{"formula": "gas-phase reaction HfCpCl3 + SiH(NH2)3 → HfHCpCl2 + SiCl(NH2)3", "case": "second reactant: a molecular model of a hydride on nitride; surface modeled: silicon nitride", "xc": "PW6B95-D3(BJ)//ωB97X-D3(BJ)", "remark": "not checked against measurements; the saddle lies below the separated products; another of the model's groups binds in the highest saddle, which may lie too low", "activation enthalpy at 298 K (from separated reactants, singlet path) [kJ/mol]": 1.8}
{"formula": "gas-phase abstraction reaction of H atoms with Si(OCH₃)₄ to give Si(OCH₂)(OCH₃)₃ and H₂", "xc": "PW6B95-D3(BJ)//ωB97X-D3(BJ)", "remark": "the same calculation in ωB97M-V missed its lab check on activation energies", "activation enthalpy at 298 K (from separated reactants, doublet path) [kJ/mol]": 17.4}
{"formula": "gas-phase reaction Si3H8 + H2O → SiH(SiH3)2(OH) + H2", "xc": "r²SCAN-D4//PBE0-D3(BJ)", "remark": "not checked against measurements; the barrier from the reactants' complex may be much higher", "activation enthalpy at 298 K (one step, from separated reactants) [kJ/mol]": 132.7}
{"formula": "the gas-phase silylation Ru(C2H5)Cp(CO)2 + Si2H6 → Ru(SiH3)Cp(CO)2 + SiH3CH2CH3", "xc": "PW6B95-D3(BJ)//ωB97X-D3(BJ)", "remark": "not checked against measurements; part of the path wasn't followed, so the barrier may be higher", "activation enthalpy at 298 K (from separated reactants, singlet path) [kJ/mol]": 170.1}
{"formula": "gas-phase reaction WO2Br2 + H2 → WO2HBr + HBr", "xc": "r²SCAN-D4//PBE0-D3(BJ)", "remark": "not checked against measurements", "activation enthalpy at 298 K (one step, from separated reactants) [kJ/mol]": 142.9}
{"formula": "gas-phase reaction BMe2(OiPr) → BHMe2 + Me2CO", "xc": "r²SCAN-D4//PBE0-D3(BJ)", "remark": "not checked against measurements", "activation enthalpy at 298 K (one step) [kJ/mol]": 193.6}
{"formula": "gas-phase reaction Zn(C2H5)F → ZnHF + C2H4", "xc": "CCSD(T)//PBE0-D3(BJ)", "remark": "the same calculation in ωB97M-V missed its lab check on main-group barriers", "activation enthalpy at 298 K (one step) [kJ/mol]": 227.4}
{"formula": "gas-phase reaction AlH2Et → AlH3 + C2H4", "xc": "r²SCAN-D4//PBE0-D3(BJ)", "remark": "the same calculation in ωB97M-V missed its lab check; the saddle lies below the separated products", "activation enthalpy at 298 K (one step) [kJ/mol]": 99.2}
{"formula": "gas-phase addition of N₂H₄ to MoO₂F₂ to form MoO(NH₂NH)(OH)F₂", "xc": "PW6B95-D3(BJ)//ωB97X-D3(BJ)", "remark": "not checked against measurements", "activation enthalpy at 298 K (from separated reactants, singlet path) [kJ/mol]": 51.7}
{"formula": "the gas-phase reaction ZrCp2(NMe2)2 → ZrCp2H(NMe2) + MeN=CH2", "xc": "r²SCAN-D4//PBE0-D3(BJ)", "remark": "not checked against measurements", "activation enthalpy at 298 K (one step) [kJ/mol]": 195.1}
{"formula": "the gas-phase protolysis Ga(CH3)3 + N2H4 → Ga(NH2NH)(CH3)2 + CH4", "xc": "CCSD(T)//ωB97X-D3(BJ)", "remark": "the same calculation in ωB97M-V missed its lab check on activation energies; its basis overbinds saddles with such heavy atoms, so the barrier is probably too low", "activation enthalpy at 298 K (from separated reactants, singlet path) [kJ/mol]": 60.7}
{"formula": "the gas-phase reaction Sc(NEtMe)3 + H2O → Sc(NEtMe)2(OH) + HNEtMe", "xc": "PBE0-D3(BJ)//ωB97M-V", "remark": "not checked against measurements; the saddle lies below the separated products; the reactants first form a complex; the barrier from the reactants' complex may be much higher", "activation enthalpy at 298 K (one step, from separated reactants) [kJ/mol]": -91.4}
{"formula": "the gas-phase abstraction Ru(cymene)(tmm) + OH → Ru(cyclo[C(CH(CH2)(CH3))CHCHC(CH3)CHCH])(tmm) + H2O", "case": "cymene: p-cymene, tmm: trimethylenemethane", "xc": "PBE0-D3(BJ)//ωB97X-D3(BJ)", "remark": "the same calculation in ωB97M-V missed its lab check on activation energies", "activation enthalpy at 298 K (from separated reactants, doublet path) [kJ/mol]": -17.5}
{"formula": "gas-phase reaction SbH2(NiPr2) → SbH + HNiPr2", "xc": "ωB97M-V//PBE0-D3(BJ)", "remark": "not checked against measurements; the products need a change of spin", "activation enthalpy at 298 K (one step) [kJ/mol]": 166.6, "Gibbs energy of activation at 298 K and 1 bar (one step) [kJ/mol]": 168, "Gibbs energy of activation at 500 K and 1 bar (one step) [kJ/mol]": 168, "Gibbs energy of activation at 700 K and 1 bar (one step) [kJ/mol]": 169}
{"formula": "gas-phase reaction ZnMe(nPr) → ZnHMe + propene", "xc": "ωB97M(2)//PBE0-D3(BJ)", "remark": "not checked against measurements", "activation enthalpy at 298 K (one step) [kJ/mol]": 185.0}
{"formula": "gas-phase reaction SiI3N(CH3)2 → CH3NCH2 + SiHI3", "xc": "ωB97M(2)//PBE0-D3(BJ)", "remark": "the same calculation in ωB97M-V missed its lab check on main-group barriers", "activation enthalpy at 298 K (one step) [kJ/mol]": 301.9}